{"compound": "tetragonal BeCN2", "space_group": "I-4m2", "method": "DFT-r2SCAN", "ρ [g/cm³]": 2.15, "energy above the lowest-energy combination of other phases [meV/atom]": 57, "E_coh [eV atom⁻¹]": 5.79}
{"compound": "rhombohedral Sc4B3C", "space_group": "R-3m", "method": "DFT-r2SCAN", "ρ [g/cm³]": 3.38, "E_coh [eV atom⁻¹]": 5.97}
{"compound": "wurtz-stannite Ag2CdGeS4", "method": "DFT-r2SCAN", "ρ [g/cm³]": 4.78, "energy above the lowest-energy combination of other phases [meV/atom]": -10, "E_coh [eV atom⁻¹]": 3.26, "lab value": "density = 4.8334 g/cm³ (orthorhombic, Pmn2_1, X-ray density)"}
{"compound": "P-AuBr", "method": "r²SCAN+D4", "ρ [g/cm³]": 8.24, "energy above the lowest-energy combination of other phases [meV/atom]": -4, "lab value": "AuBr (phase not stated): density = 7.9 g/cm³"}
{"compound": "inverse spinel Zn2SnO4", "space_group": "Imma", "method": "DFT-r2SCAN", "ρ [g/cm³]": 6.42, "energy above the lowest-energy combination of other phases [meV/atom]": 19, "E_coh [eV atom⁻¹]": 4.23, "lab value": "Zn2SnO4 (spinel, Fd-3m): density = 6.393 g/cm³ (X-ray density)"}
{"compound": "cubic PaO", "space_group": "Pm-3m", "method": "DFT-r2SCAN", "ρ [g/cm³]": 11.79, "E_coh [eV atom⁻¹]": 7.12, "total density of states (TDOS) at EF [per eV per atom]": 0.838, "lab value": "PaO (Fm-3m): density = 13.43 g/cm³"}
{"compound": "NiHfS2", "space_group": "R3m", "method": "r²SCAN+rVV10", "ρ [g/cm³]": 7.08, "energy above the lowest-energy combination of other phases [meV/atom]": 151, "E_coh [eV atom⁻¹]": 5.64}
{"compound": "tetragonal YThTe4Cl", "space_group": "I4mm", "method": "r²SCAN+rVV10", "ρ [g/cm³]": 6.99, "energy above the lowest-energy combination of other phases [meV/atom]": 140, "E_coh [eV atom⁻¹]": 4.57, "total density of states (TDOS) at EF [per eV per atom]": 0.19}
{"compound": "triclinic Cs7RbTe2S10", "space_group": "P1", "method": "r²SCAN+rVV10", "ρ [g/cm³]": 3.89, "energy above the lowest-energy combination of other phases [meV/atom]": -1, "E_coh [eV atom⁻¹]": 3.13}
{"compound": "monoclinic Rh3Te4", "space_group": "C2/m", "method": "r²SCAN+rVV10", "ρ [g/cm³]": 8.64, "E_coh [eV atom⁻¹]": 4.34, "total density of states (TDOS) at EF [per eV per atom]": 0.29}
{"compound": "Hf2MoTc3", "space_group": "R-3m", "method": "DFT-r2SCAN", "ρ [g/cm³]": 12.15, "energy above the lowest-energy combination of other phases [meV/atom]": 80, "total density of states (TDOS) at EF [per eV per atom]": 0.86}
{"compound": "orthorhombic IrSnAs", "space_group": "Pmn2_1", "method": "DFT-r2SCAN", "ρ [g/cm³]": 11.04, "E_coh [eV atom⁻¹]": 4.75, "total density of states (TDOS) at EF [per eV per atom]": 0.163}
{"compound": "rhombohedral Ca2NH", "space_group": "R-3m", "method": "DFT-r2SCAN", "ρ [g/cm³]": 2.48, "energy above the lowest-energy combination of other phases [meV/atom]": -49, "E_coh [eV atom⁻¹]": 3.77}
{"compound": "SnB2O3F2", "space_group": "P31m", "method": "DFT-r2SCAN", "ρ [g/cm³]": 4.47, "energy above the lowest-energy combination of other phases [meV/atom]": -23, "E_coh [eV atom⁻¹]": 5.76}
{"compound": "trigonal Mg3Sb2", "method": "DFT-r2SCAN", "ρ [g/cm³]": 4.01, "energy above the lowest-energy combination of other phases [meV/atom]": 21, "E_coh [eV atom⁻¹]": 2.54, "lab value": "density = 4.09 g/cm³"}
{"compound": "hexagonal Dy2Ga2As", "space_group": "P6_3/mmc", "method": "DFT-r2SCAN", "ρ [g/cm³]": 8.11, "energy above the lowest-energy combination of other phases [meV/atom]": 26, "total density of states (TDOS) at EF [per eV per atom]": 0.29}